Crystal	Symmetry	Case	Functional	Remark	Result
fluorinated (10-10)-oriented wurtzite ZnO, fluorine areal density 11.9×10¹⁴ cm⁻²	-	reaction Zn* + pyridine(g) → Zn(py)* (py = pyridine) at a top Zn atom (originally bonded to 4 F and 1 O), 1.34 nm^2 surface supercell	RPBE//r²SCAN+rVV10	not checked against measurements; a state may be metastable; the surface is metastable, as it has a lower form	reaction energy of the ligand's uptake 0.23 eV
LuCd2	P6/mmm, #191	geometry optimized at the r²SCAN level	r²SCAN + SOC + Boltzmann transport with a constant mean free path	the same calculation in r2SCAN missed its lab check; the lattice has imaginary phonons at 295 K in one or more functionals; the mean Hall coefficient's sign depends on the scattering that is assumed	ordinary weak-field Hall coefficient at 295 K (negative if electron-like) (field along a) -1.68 ×10⁻¹⁰ m³/C; ordinary weak-field Hall coefficient at 295 K (negative if electron-like) (field along c) 2.66 ×10⁻¹⁰ m³/C; ordinary weak-field Hall coefficient at 295 K (negative if electron-like) (averaged over directions) -0.236 ×10⁻¹⁰ m³/C
the reaction CHNH2* → CHNH* + H* on Hf/N-terminated HfN(100)	-	-	RPBE//rev-vdW-DF2	not checked against measurements; the program warned about an electronic state	reaction energy (each species adsorbed separately) -1.17 eV
the gas-phase dissociative electron attachment e⁻ + TiCl(OMe)3 → Ti(OMe)3⁻ + Cl	-	-	r²SCAN-D4//ωB97X-D3(BJ)	not checked against measurements	thermochemical threshold energy at 0 K 4.61 eV
the gas-phase reaction Ru(tmm)(CO)2 + C6H5OH → RuH(OC6H5)(tmm)(CO)2	-	second reactant: a molecular model of a phenolic hydroxyl; surface modeled: an oxidised carbon mask, or a resist; tmm: trimethylenemethane	transition-state theory with Eckart tunneling on r²SCAN-D4//ωB97X-D3(BJ) (ωB97X-V for some structures)	not checked against measurements; in ωB97M-V at 300 °C it's limited by the product's own Gibbs energy, so only an upper bound; a species has a lower, rearranged form; a lower saddle may exist; needs a change of spin, so may be far slower; a species is a high-lying triplet, not what would really form	log10 of the rate constant in cm³ molecule⁻¹ s⁻¹ (100 °C, singlet path, high-pressure limit) -28.1; log10 of the rate constant in cm³ molecule⁻¹ s⁻¹ (200 °C, singlet path, high-pressure limit) -25.1; log10 of the rate constant in cm³ molecule⁻¹ s⁻¹ (300 °C, singlet path, high-pressure limit) -23.0; log10 of the rate constant in cm³ molecule⁻¹ s⁻¹ (400 °C, singlet path, high-pressure limit) -21.6
bare W(110) surface	-	full inhibitor layer of acetic acid (bound by AcOH → C2H3O2* + ½ H2), inhibitor coverage 7.4 nm⁻² (molecules), 1.48 nm² cell	RPBE//r²SCAN+rVV10	r2SCAN+rVV10 missed its lab check on layers' densities and losses	mean reaction energy per molecule -0.85 eV; reaction energy of putting back the most weakly held molecule 1.55 eV
the reaction MoO(NH2)Cl4* → MoO(NH2)Cl3* + Cl* on Mo/N-terminated β-Mo2N(001)	-	-	harmonic transition-state theory on r²SCAN+rVV10//rev-vdW-DF2	the same calculation in rev-vdW-DF2 missed its lab check on barriers	log10 of the backward rate constant in s⁻¹ (300 °C, per site at unit coverages) -11.1
Cu2Al3	P-3m1, #164	oxygen displaced off-center from the copper lattice site	RPBE + defect scattering theory	not checked against measurements; another form has nearly the same energy	residual resistivity in the dilute limit (averaged over directions) 20.3 μΩ cm per at.%
Ti solute at the fcc Ir Σ5 (001) twist grain boundary	-	area per solute atom of 0.74 nm²	RPBE	the same calculation in r2SCAN missed its lab check	segregation energy from a substitutional site in bulk Ir (negative if bound) (most stable site) -0.17 eV
the gas-phase dissociation TiCl3(OAc)⁺ → TiCl2(OAc)⁺ + Cl	-	-	ωB97M-V//ωB97X-D3(BJ)	not checked against measurements	dissociation energy at 0 K 0.93 eV
an O vacancy holding one H in amorphous In-Sn oxide (In:Sn = 9:1)	-	charge +1, with H bonded to In at 2.01 Å, In at 2.09 Å, and 2.65 Å from the nearest O	DFT (r2SCAN)	a learned potential made the glass; this method's wavenumbers just missed their lab check	highest harmonic wavenumber of H 1134 cm-1; Bader charge of H -0.50 e
cubic CaF2	-	hydrogen-oxygen pair (H_{i}–O_{F}), charge-state-specific ground-state geometry	hybrid DFT (HSE06)	not checked against measurements	lowest principal value of the elastic dipole (positive if it expands the crystal) (charge 0) 0.6 eV; middle principal value of the elastic dipole (positive if it expands the crystal) (charge 0) 3.0 eV; highest principal value of the elastic dipole (positive if it expands the crystal) (charge 0) 3.0 eV